NH2/NH3 (3:1) on AlN(0001), one ligand per top Al atom, recoil ejection of NH3 from the surface, center-of-mass impulse on NH3 along the outward normal, with its N atom 0.61 Å below the highest atom and 1 N-Al bond to the substrate, cell area 1.00 nm², T = 0 K | HSE06 on r2SCAN geometries (remark: not checked against measurements) | frozen-atom removal energy (to take neutral NH3 far away with every atom frozen) 2.27 eV
initially bare Al(110), then modified (added F: 1.1 per nm²), recoil ejection of AlF from the surface, kick along the outward normal to the group AlF as a whole, which has 7 Al-Al bonds to the surface and whose Al lies 1.68 Å below the highest atom, 0.90 nm² cell at 0 K | RPBE on r2SCAN geometries (remark: the same calculation in r2SCAN missed its lab check on differences between elements' cohesive energies) | frozen-atom removal energy (to take neutral AlF far away with every atom frozen) 1.70 eV